DFT results

* Mg3Ir2In2 in R-3m: r²SCAN shear modulus of elasticity 27.9 GPa, Young's modulus E 76.7 GPa, ν 0.37, crystal density 8.71 g/cc, K 96.9 GPa, universal anisotropy index A^U 1.6
* IrPTe in P2_13: r²SCAN electronic band gap at the r2SCAN level without SOC 1.12 eV
* Na3(CO3)2 in Pnnm: r²SCAN C 2p electron count per atom (filled states) 1.4, occupied C 2p band centre relative to E_F -6.14 eV, O 2p electron count per atom (filled states) 4.8, occupied O 2p band centre relative to E_F -3.31 eV
* Sc3ZrPt4 in I4/mmm: r²SCAN DOS at E_F with SOC 0.66 per eV per atom, cohesive energy E_c including the spin-orbit interaction 5.97 eV/atom